Crystal, Symmetry, System, Method, Remark, Result
BH2OCH(CH2N(CH3)2)(CH3) adsorbed on the Cu(111) surface, -, -, RPBE//rev-vdW-DF2, the same calculation in rev-vdW-DF2 missed its lab check, "adsorption energy (negative if bound) 0.95 eV; formation energy (against BH3(g), H2O(g), CH4(g), NH3(g) and H2(g)) 5.06 eV"
α-cristobalite SiO2(101) at a single-silanol coverage of 4.9 groups/nm², -, "etch step (*O)3SiBr + HCl(g) → (*O)3SiCl + HBr(g) (HCl replacing Br), 1.63 nm² cell", RPBE//r2SCAN+rVV10, not checked against measurements, "adsorption energy before reaction (negative if bound) -0.13 eV; reaction energy (from the separated reactants to the separated products) -0.08 eV; reaction energy (from the separated reactants to the adsorbed products, before desorption) -0.10 eV; desorption energy of the gaseous product 0.03 eV"
Cu monomer at an A step (square microfacet) on Co(0001), -, -, transition-state theory on r2SCAN+rVV10 with RPBE's prefactor, this method missed its lab check on barriers, rate per path of hopping along the step's foot (25 °C) 3.2e+08 s⁻¹; rate per path of hopping along the step's foot (100 °C) 2e+09 s⁻¹; rate per path of hopping along the step's foot (250 °C) 1.7e+10 s⁻¹; rate per path of hopping along the step's foot (400 °C) 5.6e+10 s⁻¹
beta-Si3N4, P63/m, "B on Si's site next to O on N's site, charge -1, spin 1/2, on the N site with 3 Si at a mean 1.74 Å, about C1 symmetry, nucleus: Si with 4 N at 1.70 to 1.76 Å, 3.1 Å from the atom with the most spin", PBEsol on HSE06 geometries, this charge is never the stable one; the isotropic part lacks core polarization, isotropic ²⁹Si hyperfine coupling a -139 MHz; axial ²⁹Si hyperfine coupling b (A∥ = a + 2b) -5.06 MHz